First-principles data

Formula  Space group  Case  Method  Result
Ti2N  P-31m  (10-11) surface, 12.9 Å film  LDA  workfunction 3.24 eV
tetragonal CuPbTe2  P4/nmm  -  r2SCAN  a 4.786 Å; lattice constant c 10.23 Å; calculated density 7.455 g/cc; average nearest-neighbor distance ⟨dNN⟩ 2.739 Å; average bond length from Pb to its 14 closest atoms 3.889 Å